Task: estimate the PBEsol result for monoclinic RbVCl₆ [C2/m] (remark: without LO-TO splitting).
Answer: highest phonon wavenumber at q = 0 (without LO–TO splitting) 344 cm⁻¹

Task: estimate the MACE-MPA-0 (machine-learned potential) result for Y5NiSe4 [I4/m] (remark: without LO-TO splitting).
Answer: highest phonon wavenumber at q = 0 (without LO–TO splitting) 179 cm⁻¹

Q: What does PET-OMAD-S (machine-learned potential) give for monoclinic ScMoO₄F [C2/m] (remark: without LO-TO splitting)?
A: The highest phonon wavenumber at q = 0 (without LO–TO splitting) is 970 cm⁻¹.

Task: estimate the PET-MAD-S 1.6 (machine-learned potential) result for monoclinic Ba₂MgB₂S₆ [C2/m] (remark: without LO-TO splitting).
Answer: highest phonon wavenumber at q = 0 (without LO–TO splitting) 840 cm⁻¹

Q: What does PET-MAD-S 1.6 (machine-learned potential) give for hexagonal Fr₂RbSb [P6₃/mmc] (remark: without LO-TO splitting)?
A: The highest phonon wavenumber at q = 0 (without LO–TO splitting) is 88 cm⁻¹.

Q: What does PBEsol give for trigonal Mg₂PbS₃ [P3̄m1] (remark: without LO-TO splitting)?
A: The highest phonon wavenumber at q = 0 (without LO–TO splitting) is 344 cm⁻¹.

Task: estimate the PET-OMAD-S (machine-learned potential) result for orthorhombic Cd₃Zn₂S₂Te₃ [Imm2] (remark: without LO-TO splitting).
Answer: highest phonon wavenumber at q = 0 (without LO–TO splitting) 267 cm⁻¹

Q: What does SevenNet-0 (machine-learned potential) give for tetragonal WIr₂In [P4/mmm] (remark: without LO-TO splitting)?
A: The highest phonon wavenumber at q = 0 (without LO–TO splitting) is 162 cm⁻¹.